monoclinic titanium tungsten silicide (Ti3WSi8) (Cm)
functional: PET-OMat-S (machine-learned potential)
volume: 14.3 Å³ per atom